DFT results

compound, symmetry, functional, isotropic Migdal–Eliashberg critical temperature [K], measured
Sr₆GaGe, "Amm2, #38", isotropic Eliashberg theory in PBEsol, 0.0, -
RuRhAs₂, "Pmn2₁, #31", isotropic Eliashberg theory in PBEsol, 0.8, -
D022 hafnium trialuminide, -, isotropic Eliashberg theory in PBEsol, 0.0, -
PtCdSb, "F4̄3m, #216", isotropic Eliashberg theory in PBEsol, 0.2, -
A15 Mo₃Ga, "Pm3̄n, #223", isotropic Eliashberg theory in PBEsol, 0.5, superconducting temperature = 0.76 K (A15)
CaTi2N3, Immm, isotropic Eliashberg theory in r²SCAN, 0.4, -
Mo2C, P-31m, isotropic Eliashberg theory in PBEsol, 10.5, Mo2C (phase not stated): superconducting temperature = 2.78 K
SrPdN, P42/mmc, isotropic Eliashberg theory in PBEsol, 0.0, -